Calculated properties

- orthorhombic LaLuAg$_{2}$O$_{2}$ (space group #74): DFT-r2SCAN (remark: doubtful: the cell and its end members may not have kept one structure) mixing enthalpy with respect to P4/nmm LaAgO and P4/nmm LuAgO 10.44 meV/atom